{"formula": "Hf5CN4", "sg": "C2/m", "case": "(110) surface, 6.0 Å slab", "xc": "DFT (LDA)", "calculated band gap [eV]": 0.00}
{"formula": "AuCu7", "sg": "Fm-3m", "xc": "SOGGA", "density of states within about 0.4 eV of the Fermi level [states/eV per atom]": 0.318}